Calculated properties

| Compound | Symmetry | Functional | Bulk modulus [GPa] |
|---|---|---|---|
| monoclinic FeTi₂Si₂ | C2/m, No. 12 | PET-OMat-S (machine-learned potential) | 160 |